Calculated properties

Task: estimate the DFT (PBEsol) result for Ti4InO3 (P6_3/mmc, No. 194).
Answer: elastic constant C33 273.3 GPa, elastic constant C44 119.6 GPa, Poisson's ratio (Hill average) 0.301, longitudinal speed of sound in a polycrystal 6.865 km/s, transverse speed of sound in a polycrystal 3.663 km/s and elastic Debye temperature 536.8 K

Task: estimate the HSE06 hybrid DFT result for Sr6SiGeO2 (P4/mmm, No. 123).
Answer: elastic constant C33 107.8 GPa, elastic constant C44 40.98 GPa, Poisson's ratio (Hill average) 0.178, longitudinal speed of sound in a polycrystal 4.991 km/s, transverse speed of sound in a polycrystal 3.124 km/s and elastic Debye temperature 347.6 K